At the ωB97M-V/SMD//B3LYP-D4 level, the first intermediate in the aqueous cleavage of the Si-O bond of Si(CH3)F2-OSiH3 (a cluster model of a low-k organosilicate) by acid hydrolysis with H3O⁺ (3 further explicit waters, etchant at 1 mol/L, associative path; at this point: adduct) shows a WBI of the Si–O bond to the leaving group of 0.67, an IAO charge on the central Si atom of 1.89 e and an IAO charge on the leaving O of -0.98 e. At the ωB97M-V/SMD//B3LYP-D4 level, the first transition state in the aqueous cleavage of the Si-O bond of Si(NH2)(OH)2-OSiH3 (a cluster model of silicon oxynitride) by OH⁻ with N(CH3)4⁺ (3 further explicit waters, etchant at 1 mol/L, its parts already together, associative path; at this point: Si-O forms) shows a WBI of the Si–O bond to the leaving group of 0.64, an IAO charge on the central Si atom of 1.84 e, an IAO charge on the leaving O of -1.03 e and a WBI of the forming Si–O bond of 0.20. According to ωB97M-V/SMD//B3LYP-D4, the second transition state in the aqueous cleavage of the Si-O bond of Si(OH)3-OSi(CH3)3 (a cluster model of a silylated oxide or low-k film) by acid hydrolysis with H3O⁺ (3 further explicit waters, etchant at 1 mol/L, associative path; at this point: Si-O breaks and H transfer) has a WBI of the Si–O bond to the leaving group of 0.29, an IAO charge on the central Si atom of 1.90 e and an IAO charge on the leaving O of -0.83 e. According to ωB97M-V/SMD//B3LYP-D4, the intermediate in the aqueous cleavage of the Si-O bond of Si(CH3)(OH)2-OSi(OH)3 (a cluster model of a low-k organosilicate) by HO2⁻ (keeping its O-O bond) (3 further explicit waters, etchant at 1 mol/L, associative path; at this point: adduct) has a WBI of the Si–O bond to the leaving group of 0.66, an IAO charge on the central Si atom of 1.78 e and an IAO charge on the leaving O of -1.02 e. At the ωB97M-V/SMD//B3LYP-D4 level, the first saddle point along the reaction coordinate for Si–O cleavage by HF2⁻ in water (SiO2 modeled as a Si(OSiH3)F2-OSiH3 cluster) (6 further explicit waters, etchant at 1 mol/L, associative path; at this point: Si-F forms) shows a WBI of the Si–O bond to the leaving group of 0.76, an IAO charge on the central Si atom of 2.03 e, an IAO charge on the leaving O of -1.01 e and a WBI of the forming Si–F bond of 0.14. According to ωB97M-V/SMD//B3LYP-D4, the 2nd intermediate of Si-O scission in SiO2 wet etching (etchant H3PO4, water solvent, cluster model Si(OSiH3)F2-OSiH3) (4 further explicit waters, etchant at 1 mol/L, associative path; at this point: adduct) has a WBI of the Si–O bond to the leaving group of 0.42, an IAO charge on the central Si atom of 1.98 e and an IAO charge on the leaving O of -0.85 e. According to ωB97M-V/SMD//B3LYP-D4, the third intermediate in the aqueous cleavage of the Si-N bond of SiF3-NHSiH3 (a cluster model of silicon nitride) by HF2⁻ with NH4⁺ (3 further explicit waters, etchant at 1 mol/L, its parts already together, associative path; at this point: adduct) has a new-bond Si–O Wiberg index of 0.45. At the ωB97M-V/SMD//B3LYP-D4 level, the first intermediate in the aqueous cleavage of the Si-O bond of Si(CH3)(OH)2-OSi(OH)3 (a cluster model of a low-k organosilicate) by H2F3⁻ (3 further explicit waters, etchant at 1 mol/L, associative path; at this point: adduct) shows a WBI of the Si–O bond to the leaving group of 0.63, an IAO charge on the central Si atom of 1.81 e, an IAO charge on the leaving O of -1.01 e and a new-bond Si–F Wiberg index of 0.48. According to ωB97M-V/SMD//B3LYP-D4, the fourth transition state in the aqueous cleavage of the Si-O bond of Si(OSiH3)(OH)2-OH (a cluster model of SiO2) by water (3 further explicit waters, in pure water, associative path; at this point: Si-O breaks) has a WBI of the Si–O bond to the leaving group of 0.22, an IAO charge on the central Si atom of 1.91 e and an IAO charge on the leaving O of -0.74 e. According to ωB97M-V/SMD//B3LYP-D4, the intermediate in the aqueous cleavage of the Si-O bond of Si(OH)3-OAs(OH)2 (a cluster model of arsenic-doped oxide) by OH⁻ with N(CH3)4⁺ (3 further explicit waters, etchant at 1 mol/L, its parts already together, associative path; at this point: adduct) has a WBI of the Si–O bond to the leaving group of 0.51, an IAO charge on the central Si atom of 1.83 e and an IAO charge on the leaving O of -0.96 e. According to ωB97M-V/SMD//B3LYP-D4, the fourth transition state in the aqueous cleavage of the Si-O bond of Si(NH2)3-OSiH3 (a cluster model of silicon oxynitride) by HF with HCl (3 further explicit waters, etchant at 1 mol/L, its parts already together, associative path; at this point: H transfer) has a WBI of the Si–O bond to the leaving group of 0.44, an IAO charge on the central Si atom of 1.79 e and an IAO charge on the leaving O of -0.90 e. At the ωB97M-V/SMD//B3LYP-D4 level, the third transition state in the aqueous cleavage of the Si-O bond of SiF3-OHf(OH)3 (a cluster model of a silicate of Hf) by F⁻ (3 further explicit waters, etchant at 1 mol/L, associative path; at this point: Si-O forms and H transfer) shows a WBI of the Si–O bond to the leaving group of 0.62, an IAO charge on the central Si atom of 2.04 e, an IAO charge on the leaving O of -0.84 e and a WBI of the forming Si–O bond of 0.06.